First-principles data

PBE predicts that Sr2TiGeO6 (space group Fm-3m, #225) (lattice parameters set to Sr2HfGeO6 values) (remark: doubtful) has a hole mass (harmonic mean over directions) of 1.200 m_e.